Simulation summary

formula	system	functional	remark	distance from the attacked Hf to the leaving O [Å]	distance from the attacked Hf to the molecule's attacking H [Å]	distance from the molecule's attacking H to the transferred H [Å]	distance from the leaving O to the transferred H [Å]
a-HfAl2O5	reaction Hf-O + H2 → Hf-H + H-O of one molecule with one Hf-O bond, at one 2.07 Å bond picked for a low product, with the attacked Hf bonded to 7 O, and the leaving O to 2 Al and 1 Hf at angles of 103° and 104° to the bond, in the product	r2SCAN+rVV10	a learned potential made the glass; other bonds change too; the attacked bond doesn't fully break	2.08	1.89	2.51	0.99